We ran r2SCAN meta-GGA on a neutral As-on-Nb antisite (next to 2 As and 4 P) in Nb2AsP (Imm2) (36-atom cell) and found that its density of states within about 0.4 eV of the Fermi energy is 0.356 states/eV per atom.
We ran DFT (PBEsol) on sulfur-site tellurium (8-fold site) in Cu4RbS3 (P4/mmm) (substitution level 1/12) (remark: doubtful) and found that its density of states within about 0.4 eV of the Fermi energy is 0.391 states/eV per atom.